PBE0-D3(BJ) predicts that the gas-phase reaction P(OiPr)3 → P(OiPr)2 + OiPr has a length of the P-O bond to the dissociating ligand before dissociation of 1.643 Å, a summed Wiberg-Mayer bond order to the departing ligand of 0.79, a relaxed bond stiffness (inverse compliance) of the bond being cleaved of 383 N/m, a Bader charge of the leaving ligand in the reactant of -0.77 e and an electronic bond dissociation energy without fragment relaxation of 394 kJ mol⁻¹.